We ran rev-vdW-DF2 on pyrite-type RuS2 (Pa-3) and found that its density is 6.13 g/cm3. In experiments on it, the density is 6.22 g/cm³ (laurite, from X-ray cell).
When SnIrI$_{5}$ (P2$_{1}$, No. 4) is calculated with DFT (r2SCAN), the density is 5.27 g/cm3, the energy above the convex hull of competing phases is -1 meV atom⁻¹ and the E$_{coh}$ per atom is 2.74 eV per atom.
When CsY$_{3}$Te$_{4}$ (R$\bar{3}$m, No. 166) is calculated with r2SCAN+rVV10, the density is 5.55 g/cm3, the energy above the convex hull of competing phases is 15 meV atom⁻¹, the E$_{coh}$ per atom is 4.59 eV per atom and the total DOS at the Fermi energy is 0.29 per eV per atom.
When Zn$_{8}$RhGe$_{6}$AsO$_{24}$ (P$\bar{1}$, No. 2) (spin polarisation off) is calculated with r2SCANh, the density is 6.81 g/cm3.
When HfNb3C3 (Pm-3m) is calculated with DFT (r2SCAN), the density is 9.02 g/cm3, the energy above the convex hull of competing phases is 178 meV atom⁻¹, the E$_{coh}$ per atom is 7.53 eV per atom and the total DOS at the Fermi energy is 0.81 per eV per atom.
We ran DFT (r2SCAN) on GdGe39PS7Se32 (No. 1) and found that its density is 4.82 g/cm3, its energy above the convex hull of competing phases is 93 meV atom⁻¹ and its E$_{coh}$ per atom is 3.47 eV per atom.
We ran DFT (r2SCAN) on CeCdZr3N6 (Cmc21) and found that its density is 7.03 g/cm3 and its E$_{coh}$ per atom is 6.06 eV per atom.
When TlBi$_{7}$V$_{8}$O$_{32}$ (P2, No. 3) is calculated with DFT (r2SCAN), the density is 6.80 g/cm3, the energy above the convex hull of competing phases is 17 meV atom⁻¹ and the E$_{coh}$ per atom is 5.11 eV per atom.
We ran r2SCAN+rVV10 on BaY$_{2}$Hf$_{4}$S$_{12}$ (C2/m, No. 12) and found that its density is 4.81 g/cm3, its energy above the convex hull of competing phases is 33 meV atom⁻¹ and its E$_{coh}$ per atom is 5.96 eV per atom.
When CaAg2O4 (C2/c) is calculated with DFT (r2SCAN), the density is 4.97 g/cm3, the energy above the convex hull of competing phases is 135 meV atom⁻¹ and the E$_{coh}$ per atom is 3.72 eV per atom.
When AgGa$_{6}$Br$_{6}$Cl$_{5}$ (P1, No. 1) is calculated with rev-vdW-DF2, the density is 3.81 g/cm3 and the energy above the convex hull of competing phases is 77 meV atom⁻¹.
We ran DFT (r2SCAN) on Cs$_{2}$Rb$_{2}$BaSrTh$_{2}$O$_{8}$ (P2, No. 3) and found that its density is 6.18 g/cm3, its energy above the convex hull of competing phases is -3 meV atom⁻¹ and its E$_{coh}$ per atom is 5.35 eV per atom.
When TlCu15Ga16Te32 (P1) is calculated with HSEsol, the density is 6.09 g/cm3 and the energy above the convex hull of competing phases is 24 meV atom⁻¹.
We ran DFT (r2SCAN) on Ga$_{2}$S$_{3}$ (I4cm, No. 108) and found that its density is 3.21 g/cm3, its energy above the convex hull of competing phases is 53 meV atom⁻¹ and its E$_{coh}$ per atom is 3.67 eV per atom. As measured, Ga2S3 (Cc) has a cohesive energy of 3.92 eV per atom (heats of formation). As measured, Ga2S3 (β) has a density of 3.63 g/cm³ (300 K).
When LiLa$_{2}$LuSi$_{2}$O$_{8}$F$_{2}$ (P2$_{1}$, No. 4) is calculated with PBE0, the density is 5.52 g/cm3 and the energy above the convex hull of competing phases is 43 meV atom⁻¹.
When Dy$_{8}$Si$_{8}$O$_{27}$ (P2/m, No. 10) is calculated with DFT (r2SCAN), the density is 5.72 g/cm3 and the energy above the convex hull of competing phases is 34 meV atom⁻¹.
We ran DFT (r2SCAN) on KHf$_{2}$TaN$_{4}$ (P6$_{3}$mc, No. 186) and found that its density is 10.27 g/cm3, its energy above the convex hull of competing phases is 104 meV atom⁻¹, its E$_{coh}$ per atom is 6.53 eV per atom and its total DOS at the Fermi energy is 0.16 per eV per atom.
We ran DFT (r2SCAN) on Na$_{12}$BiNb$_{3}$O$_{16}$ (R3m, No. 160) and found that its density is 4.30 g/cm3, its energy above the convex hull of competing phases is 6 meV atom⁻¹ and its E$_{coh}$ per atom is 4.70 eV per atom.
When NiB (Pnma, No. 62) is calculated with revTPSS, the density is 7.36 g/cm3 and the total DOS at the Fermi energy is 0.38 per eV per atom. Experimentally, NiB (CrB type, Cmcm) has a density of 7.13 g/cm³.
We ran DFT (r2SCAN) on CoIr6Al (P4/mmm) and found that its density is 18.64 g/cm3, its energy above the convex hull of competing phases is 84 meV atom⁻¹, its E$_{coh}$ per atom is 6.56 eV per atom and its total DOS at the Fermi energy is 0.85 per eV per atom.
We ran DFT (r2SCAN) on MoAlSi (P3$_{2}$12, No. 153) and found that its density is 5.90 g/cm3, its energy above the convex hull of competing phases is 17 meV atom⁻¹, its E$_{coh}$ per atom is 5.03 eV per atom and its total DOS at the Fermi energy is 0.54 per eV per atom.
We ran hybrid DFT (HSE06) on CaB$_{2}$C$_{2}$ (P4/mbm, No. 127) and found that its density is 2.66 g/cm3 and its energy above the convex hull of competing phases is 25 meV atom⁻¹.
We ran DFT (r2SCAN) on BaZrN$_{2}$ (P4/nmm, No. 129) and found that its density is 5.83 g/cm3, its energy above the convex hull of competing phases is -136 meV atom⁻¹ and its E$_{coh}$ per atom is 5.86 eV per atom.
When IrSiS (P2$_{1}$/c, No. 14) is calculated with DFT (r2SCAN), the density is 8.77 g/cm3, the energy above the convex hull of competing phases is -24 meV atom⁻¹ and the E$_{coh}$ per atom is 5.62 eV per atom.
When CuCrO$_{4}$ (P2$_{1}$/m, No. 11) is calculated with r2SCAN+rVV10, the density is 4.28 g/cm3, the energy above the convex hull of competing phases is -56 meV atom⁻¹ and the E$_{coh}$ per atom is 4.69 eV per atom.
When AgIrO3 (Pn-3) is calculated with DFT (r2SCAN), the density is 8.98 g/cm3, the energy above the convex hull of competing phases is 83 meV atom⁻¹, the E$_{coh}$ per atom is 4.26 eV per atom and the total DOS at the Fermi energy is 0.37 per eV per atom.
When Tl$_{2}$Sc$_{6}$Sb$_{3}$Te$_{6}$ (P$\bar{3}$1m, No. 162) is calculated with DFT-PBEsol, the density is 6.06 g/cm3, the energy above the convex hull of competing phases is 23 meV atom⁻¹ and the total DOS at the Fermi energy is 0.16 per eV per atom.
We ran DFT (r2SCAN) on AgAsO$_{3}$ (F$\bar{4}$3m, No. 216) and found that its density is 6.79 g/cm3, its energy above the convex hull of competing phases is 62 meV atom⁻¹ and its E$_{coh}$ per atom is 3.78 eV per atom.
When SrSn$_{2}$Bi (R$\bar{3}$m, No. 166) is calculated with r2SCAN+rVV10, the density is 6.65 g/cm3, the energy above the convex hull of competing phases is 41 meV atom⁻¹, the E$_{coh}$ per atom is 3.30 eV per atom and the total DOS at the Fermi energy is 0.07 per eV per atom.
When ZnAlCrS$_{4}$ (P4$_{1}$22, No. 91) is calculated with DFT (r2SCAN), the density is 3.62 g/cm3, the energy above the convex hull of competing phases is -4 meV atom⁻¹ and the E$_{coh}$ per atom is 4.05 eV per atom.
When Ir$_{3}$Sn$_{4}$I$_{2}$ (P$\bar{3}$m1, No. 164) is calculated with DFT (r2SCAN), the density is 9.26 g/cm3, the E$_{coh}$ per atom is 4.28 eV per atom and the total DOS at the Fermi energy is 0.415 per eV per atom.
When Ba$_{5}$Ni$_{2}$Bi (I4/mcm, No. 140) is calculated with DFT (r2SCAN), the density is 5.58 g/cm3, the energy above the convex hull of competing phases is 106 meV atom⁻¹, the E$_{coh}$ per atom is 3.01 eV per atom and the total DOS at the Fermi energy is 0.59 per eV per atom.